Simulation summary

BiSe [Fm-3m] by r2SCAN+rVV10 → enthalpy of formation -0.1 eV per atom; vs experiment: BiSe (P-3m1): formation enthalpy -48.1 kJ/mol, or -0.249 eV/atom (298.15 K, direct synthesis calorimetry)
Fe8Cs3As8 [P4/mmm] by r2SCAN meta-GGA → enthalpy of formation -0.3 eV per atom